Simulation summary

With r2SCAN, we obtain for interstitial Ar in TiSi2 (Cmcm) (most stable site, Ar next to 2 Ti and 7 Si, host Si displaced off the lattice sites) a Bader charge on Ar of -0.30 e and a QTAIM atomic basin volume of Ar of 14.4 Å^3.
With r2SCAN, we obtain for the P_In defect in InP (indium phosphide) (+1 charge state, T_d symmetry) (remark: the structure changed as it relaxed; the cell may be too small) an interatomic distance d_P–P from the defect P, averaged over 4 adjacent P atoms (single-k-point calculation, 64-site supercell) of 2.347 Å and a net integrated spin magnetization of 1 Bohr magnetons.
Calculations on CH3C(CH2)OH adsorbed on the Pt(111) surface with RPBE//rev-vdW-DF2 (remark: the same calculation in rev-vdW-DF2 missed its lab check) yield an adsorption energy (negative values indicate binding) of -0.38 eV and a formation energy referenced to gas-phase CH4, H2O and H2 of 3.34 eV.
Calculations on the band of the scissor of NH2 bonded to two Mo (one mode per cell) at the reacting site before the step NH2* → NH* + H* (earlier: NH2 is adsorbed alone) on bare Mo(110) (1.1 nm² cell) with r2SCAN+rVV10 (remark: not checked against measurements) yield an IR intensity per cell from the dynamic dipole normal to the surface of 32 km/mol.
With r2SCAN+rVV10, we obtain for the reaction Si-CH3 + H2S → Si-SH + CH4 of one molecule with one Si-CH3 bond in porous carbon-doped oxide (SiCOH) with a methyl-to-silicon ratio of 2:3 (Si27C18O45H54 supercell) (single site chosen for a low-energy product: bond length 1.84 Å, Si under attack with 3 O and 1 C neighbors, departing C with 3 H and 1 Si neighbors and angles to the bond of 109°, 111° and 113°) (remark: this method missed its lab check on reaction energies; the glass is a bond-switching model) a Gibbs free energy of reaction at 25 °C with the byproduct released to the gas phase and each gas at 1 bar of -0.60 eV, a Gibbs free energy of reaction at 400 °C with the byproduct released to the gas phase and each gas at 1 bar of -0.52 eV and a Gibbs free energy of reaction at 900 °C with the byproduct released to the gas phase and each gas at 1 bar of -0.39 eV.
Calculations on the aqueous equilibrium [Au(C2H8N2)(H2O)2]³⁺ + C2H8N2 ⇌ [Au(C2H8N2)2]³⁺ + 2 H2O (ligand, in any protonation state: ethylenediamine) with PBE0-D3(BJ)/SMD//B3LYP-D4 with 12 explicit outer waters (remark: the same calculation in ωB97M-V/SMD missed its lab check; the method's mean absolute error on like measurements is 3.3 log units; a structure keeps a stray imaginary mode) yield a log10 of the stability constant at 25 °C of 28.3.
With LDA, we obtain for layered hexagonal (held flat) GaN with Li on 12.5% of the cation sites and Ta on 12.5% of the cation sites (stress-free, one quasi-random Ga36Li6Ta6N48 cell) (remark: not checked against measurements) an a-axis lattice constant of 3.327 Å and a lattice parameter c of 4.601 Å.
Calculations on Re diffusion via vacancies in CuAl2 (copper dialuminide) (#140) (substituting for Al, as a complex with a vacant Al site) with RPBE on r2SCAN geometries (remark: the same calculation in r2SCAN missed its lab check) yield a Q at fixed vacancy concentration of 0.96 eV.